Simulation summary

* InGa<sub>3</sub>P<sub>3</sub>Sb in P3m1: PET-MAD-S 1.6 (machine-learned potential) elastic constant C44 31.40 GPa, Poisson's ratio (Hill average) 0.264, Vickers hardness (empirical estimate) 5.584 GPa, longitudinal speed of sound in a polycrystal 4.937 km/s, transverse speed of sound in a polycrystal 2.798 km/s, elastic Debye temperature 322.6 K
* LiYSSe in R3m: PET-OMat-S (machine-learned potential) elastic constant C44 15.54 GPa, Poisson's ratio (Hill average) 0.269, longitudinal speed of sound in a polycrystal 4.358 km/s, transverse speed of sound in a polycrystal 2.449 km/s, elastic Debye temperature 290.4 K
* FeOsRhGe in F-43m: HSE06 elastic constant C44 112.8 GPa, largest spin moment on one atom 3.575 μB, Poisson's ratio (Hill average) 0.345, longitudinal speed of sound in a polycrystal 5.251 km/s, transverse speed of sound in a polycrystal 2.554 km/s, elastic Debye temperature 358.8 K
* LiBaZnF6 in P312: PET-MAD-S 1.6 (machine-learned potential) elastic constant C44 28.06 GPa, Poisson's ratio (Hill average) 0.333, longitudinal speed of sound in a polycrystal 4.247 km/s, transverse speed of sound in a polycrystal 2.126 km/s, elastic Debye temperature 290.5 K
* Ti5ZnAl4 in P4/mmm: PET-MAD-S 1.6 (machine-learned potential) elastic constant C44 108.5 GPa, Poisson's ratio (Hill average) 0.256, longitudinal speed of sound in a polycrystal 6.789 km/s, transverse speed of sound in a polycrystal 3.888 km/s, elastic Debye temperature 511.6 K
* Sc<sub>2</sub>CrN<sub>3</sub> in I4/mmm: SevenNet-l3i5 (machine-learned potential) (remark: not the ground state) elastic constant C44 97.64 GPa, Poisson's ratio (Hill average) 0.224, longitudinal speed of sound in a polycrystal 7.849 km/s, transverse speed of sound in a polycrystal 4.679 km/s, elastic Debye temperature 700.4 K
* TaTiRu<sub>3</sub>Co<sub>3</sub> in P4mm: PBEsol elastic constant C44 165.8 GPa, Poisson's ratio (Hill average) 0.306, longitudinal speed of sound in a polycrystal 6.110 km/s, transverse speed of sound in a polycrystal 3.229 km/s, elastic Debye temperature 460.4 K
* NaRuF6 in P312, No. 149: SevenNet-0 (machine-learned potential) elastic constant C44 10.08 GPa, Poisson's ratio (Hill average) 0.281, longitudinal speed of sound in a polycrystal 2.678 km/s, transverse speed of sound in a polycrystal 1.479 km/s, elastic Debye temperature 196.2 K
* Pb<sub>5</sub>S<sub>2</sub>Se<sub>2</sub>Te in R3m: PET-OMat-S (machine-learned potential) elastic constant C44 36.52 GPa, Poisson's ratio (Hill average) 0.282, longitudinal speed of sound in a polycrystal 3.135 km/s, transverse speed of sound in a polycrystal 1.727 km/s, elastic Debye temperature 184.8 K
* ZrMoZn<sub>6</sub> in P4/mmm: MACE-MPA-0 (machine-learned potential) elastic constant C44 27.81 GPa, Poisson's ratio (Hill average) 0.360, longitudinal speed of sound in a polycrystal 4.428 km/s, transverse speed of sound in a polycrystal 2.069 km/s, elastic Debye temperature 275.8 K
* Mo<sub>6</sub>CoCu in Pm-3: PBEsol elastic constant C44 72.96 GPa, Poisson's ratio (Hill average) 0.324, longitudinal speed of sound in a polycrystal 6.219 km/s, transverse speed of sound in a polycrystal 3.170 km/s, elastic Debye temperature 436.7 K
* YGaCO in R-3m: SevenNet-l3i5+D3(BJ) (machine-learned potential) elastic constant C44 76.38 GPa, Poisson's ratio (Hill average) 0.277, longitudinal speed of sound in a polycrystal 6.677 km/s, transverse speed of sound in a polycrystal 3.711 km/s, elastic Debye temperature 515.7 K
* BaIrTe in P-6m2: PET-OMat-S (machine-learned potential) elastic constant C44 20.50 GPa, Poisson's ratio (Hill average) 0.406
* Pt<sub>2</sub>Pd<sub>3</sub> in I4/mmm: EAM (force field) elastic constant C44 82.00 GPa, Poisson's ratio (Hill average) 0.387, longitudinal speed of sound in a polycrystal 4.581 km/s, transverse speed of sound in a polycrystal 1.971 km/s, elastic Debye temperature 270.6 K
* B<sub>2</sub>NP in R3m: PET-OMat-S (machine-learned potential) elastic constant C44 175.3 GPa, Poisson's ratio (Hill average) 0.183, Vickers hardness (empirical estimate) 26.10 GPa, longitudinal speed of sound in a polycrystal 11.88 km/s, transverse speed of sound in a polycrystal 7.397 km/s, elastic Debye temperature 1178 K
* Hf<sub>4</sub>Nb<sub>3</sub> in I4/mmm: PET-OMat-S (machine-learned potential) elastic constant C44 42.05 GPa, Poisson's ratio (Hill average) 0.368, longitudinal speed of sound in a polycrystal 3.726 km/s, transverse speed of sound in a polycrystal 1.701 km/s, elastic Debye temperature 208.6 K
* In7P5As2 in R3m: PBEsol elastic constant C44 26.56 GPa, Poisson's ratio (Hill average) 0.293, Vickers hardness (empirical estimate) 4.569 GPa, longitudinal speed of sound in a polycrystal 4.536 km/s, transverse speed of sound in a polycrystal 2.454 km/s, elastic Debye temperature 274.6 K
* Zr<sub>8</sub>MgAl in P4/m: PET-OMat-S (machine-learned potential) elastic constant C44 51.39 GPa, Poisson's ratio (Hill average) 0.306, longitudinal speed of sound in a polycrystal 4.623 km/s, transverse speed of sound in a polycrystal 2.444 km/s, elastic Debye temperature 288.9 K
* ScPd<sub>5</sub>P in P4/mmm: SevenNet-l3i5 (machine-learned potential) elastic constant C44 43.53 GPa, Poisson's ratio (Hill average) 0.347, longitudinal speed of sound in a polycrystal 4.846 km/s, transverse speed of sound in a polycrystal 2.344 km/s, elastic Debye temperature 312.4 K
* Sr<sub>2</sub>HFCl<sub>2</sub> in P-4m2: SevenNet-l3i5+D3(BJ) (machine-learned potential) elastic constant C44 22.42 GPa, Poisson's ratio (Hill average) 0.288, longitudinal speed of sound in a polycrystal 4.477 km/s, transverse speed of sound in a polycrystal 2.441 km/s, elastic Debye temperature 300.2 K
* RuMoSi4C6 in P3m1: PET-OMat-S (machine-learned potential) elastic constant C44 80.06 GPa, Poisson's ratio (Hill average) 0.290, longitudinal speed of sound in a polycrystal 8.411 km/s, transverse speed of sound in a polycrystal 4.572 km/s, elastic Debye temperature 681.2 K
* Y<sub>3</sub>Ru<sub>2</sub>In in P4/mmm: SevenNet-l3i5 (machine-learned potential) elastic constant C44 15.17 GPa, Poisson's ratio (Hill average) 0.390, longitudinal speed of sound in a polycrystal 3.787 km/s, transverse speed of sound in a polycrystal 1.607 km/s, elastic Debye temperature 191.3 K
* SrAg2Al2 in I4/mmm: PET-MAD-S 1.6 (machine-learned potential) elastic constant C44 24.67 GPa, Poisson's ratio (Hill average) 0.325, longitudinal speed of sound in a polycrystal 4.116 km/s, transverse speed of sound in a polycrystal 2.095 km/s, elastic Debye temperature 248.5 K
* Hf2MoAg in Fm-3m: r²SCAN elastic constant C44 65.35 GPa, Poisson's ratio (Hill average) 0.335, longitudinal speed of sound in a polycrystal 4.296 km/s, transverse speed of sound in a polycrystal 2.142 km/s, elastic Debye temperature 270.4 K
* YAlCO in P6<sub>3</sub>mc: MACE-MPA-0+D3(BJ) (machine-learned potential) elastic constant C44 98.13 GPa, Poisson's ratio (Hill average) 0.251, longitudinal speed of sound in a polycrystal 7.917 km/s, transverse speed of sound in a polycrystal 4.568 km/s, elastic Debye temperature 636.8 K
* Mg<sub>6</sub>SiAl in P4/mmm: PET-MAD-S 1.6 (machine-learned potential) elastic constant C44 33.91 GPa, Poisson's ratio (Hill average) 0.238, longitudinal speed of sound in a polycrystal 6.561 km/s, transverse speed of sound in a polycrystal 3.846 km/s, elastic Debye temperature 468.8 K
* Ti<sub>2</sub>ZnAl<sub>3</sub> in P6<sub>3</sub>/mmc: PET-OMAD-S (machine-learned potential) elastic constant C44 70.47 GPa, Poisson's ratio (Hill average) 0.215, longitudinal speed of sound in a polycrystal 7.030 km/s, transverse speed of sound in a polycrystal 4.237 km/s, elastic Debye temperature 561.9 K
* Na2SnAs2 in P-3m1: PET-OMat-S (machine-learned potential) elastic constant C44 20.63 GPa, Poisson's ratio (Hill average) 0.390
* BaTaNO<sub>2</sub> in P4mm: SevenNet-0+D3(BJ) (machine-learned potential) elastic constant C44 97.01 GPa, Poisson's ratio (Hill average) 0.246, longitudinal speed of sound in a polycrystal 5.667 km/s, transverse speed of sound in a polycrystal 3.287 km/s, elastic Debye temperature 449.4 K
* W2TaAl in P42/mmc: PET-OMAD-S (machine-learned potential) elastic constant C44 88.10 GPa, Poisson's ratio (Hill average) 0.288, longitudinal speed of sound in a polycrystal 4.895 km/s, transverse speed of sound in a polycrystal 2.670 km/s, elastic Debye temperature 353.6 K
* Li2InAlSe4 in I-42m: PET-MAD-S 1.6 (machine-learned potential) elastic constant C44 20.00 GPa, Poisson's ratio (Hill average) 0.296, longitudinal speed of sound in a polycrystal 3.926 km/s, transverse speed of sound in a polycrystal 2.113 km/s, elastic Debye temperature 242.0 K
* Sn<sub>4</sub>S<sub>7</sub>Te in R3m: PET-OMat-S (machine-learned potential) elastic constant C44 20.60 GPa, Poisson's ratio (Hill average) 0.228, longitudinal speed of sound in a polycrystal 3.857 km/s, transverse speed of sound in a polycrystal 2.291 km/s, elastic Debye temperature 256.5 K